Calculated properties

DFT (PBEsol) predicts that ScAuF6 (space group R-3) (remark: without LO-TO splitting) has a maximum zone-center phonon frequency (no LO-TO splitting) of 572 cm⁻¹.

MACE-MPA-0 (machine-learned potential) gives monoclinic Sc$_2$InAlN$_4$ (space group Pm, #6) (+1% uniaxial strain parallel to [010]) a strain energy of 0.566 meV per atom and a uniaxial stress (tension positive) of 1.324 GPa.

PET-OMat-S (machine-learned potential) gives trigonal TiNbNi$_2$Zn$_2$ (space group P$\bar{3}$m1, #164) a compression modulus of 149 GPa.

DD-r2SCANH gives trigonal NaIrS$_2$ (space group P$\bar{3}$m1, #164) a computed smallest valence-to-conduction band gap at the same k-point of 2.219 eV.